Calculated properties

Q: What does GGA-PBE give for a (010)-oriented InSbTe3 surface [Cc, No. 9] (8.2 Å film)?
A: The surface energy γ is 0.1 J/m².

Q: What does BLYP give for a (110)-oriented rocksalt HfN surface (12.7 Å film) (remark: doubtful: it includes the strain energy of another functional's geometry)?
A: The surface energy γ is 2.3 J/m².

Task: estimate the SevenNet-l3i5 (machine-learned potential) result for a (100)-oriented MgZnO2 surface [Cmmm, No. 65] (7.8 Å film).
Answer: surface energy γ 2.5 J/m²

Task: estimate the DFT-LDA result for a (100)-oriented Hg2ZnSeTe2 surface [Imm2, No. 44] (4.4 Å film).
Answer: surface energy γ 0.3 J/m²

Task: estimate the PET-MAD-S 1.6 (machine-learned potential) result for the (010) surface of Ti3SeS2 [Cm] (6.5 Å film).
Answer: surface energy γ 1.5 J/m²

Task: estimate the GGA-PBEsol result for the (11-20) surface of GaAl2As3 [P3m1] (10.0 Å film).
Answer: surface energy γ 0.8 J/m²

Q: What does optB88-vdW give for the (110) surface of MnFeNi2 [Pmmm] (6.3 Å film) (remark: doubtful: it includes the strain energy of another functional's geometry)?
A: The surface energy γ is 2.4 J/m².

Task: estimate the MEAM (force field) result for the (11-20) surface of NiPt [R-3m] (6.8 Å film).
Answer: surface energy γ 2.1 J/m²